{"compound": "BaPdGe", "space_group": "P213", "system": "(001) surface, 6.7 Å film", "method": "HISS", "remark": "doubtful: it includes the strain energy of another functional's geometry", "surface energy γ [J/m²]": 0.85}
{"compound": "Cd4S3Te(010) slab", "space_group": "Cm, no. 8", "system": "6.4 Å film", "method": "HSE06", "surface energy γ [J/m²]": 0.30}
{"compound": "Fe2Co2Al7", "space_group": "C2/m", "system": "(010) surface, 7.4 Å film", "method": "HSE03", "remark": "doubtful: it includes the strain energy of another functional's geometry", "surface energy γ [J/m²]": 1.88}
{"compound": "ThCu2P2(11-20) slab", "space_group": "P-3m1, no. 164", "system": "4.0 Å film", "method": "r²SCAN", "surface energy γ [J/m²]": 1.01}
{"compound": "CaBi2O6(11-20) slab", "space_group": "P-31m, no. 162", "system": "5.5 Å film", "method": "PBEsol", "surface energy γ [J/m²]": 1.03}
{"compound": "ZnMoO4(110) slab", "space_group": "P2/c, no. 13", "system": "7.2 Å film", "method": "HSE06", "surface energy γ [J/m²]": 0.43}
{"compound": "SrNi2Ga2(010) slab", "space_group": "Fddd, no. 70", "system": "7.8 Å film", "method": "PET-OMat-S (machine-learned potential)", "surface energy γ [J/m²]": 0.94}
{"compound": "BaAu2SnSb(100) slab", "space_group": "I-4m2, no. 119", "system": "7.1 Å film", "method": "PBEsol", "surface energy γ [J/m²]": 0.71}
{"compound": "La2SbO2(100) slab", "space_group": "I4/mmm, no. 139", "system": "8.0 Å film", "method": "HSE12s+SOC", "remark": "doubtful: it includes the strain energy of another functional's geometry", "surface energy γ [J/m²]": 0.81}
{"compound": "Y4RhNi(001) slab", "space_group": "C2/c, no. 15", "system": "10.1 Å film", "method": "HSE06", "remark": "doubtful: it includes the strain energy of another functional's geometry", "surface energy γ [J/m²]": 1.02}
{"compound": "Cs2TaBr6(0001) slab", "space_group": "P-3m1, no. 164", "system": "12.5 Å film", "method": "r²SCAN+SOC", "surface energy γ [J/m²]": 0.05}
{"compound": "MoNi5(10-10) slab", "space_group": "P-62m, no. 189", "system": "7.5 Å film", "method": "HSE06", "remark": "doubtful: it includes the strain energy of another functional's geometry", "surface energy γ [J/m²]": 2.42}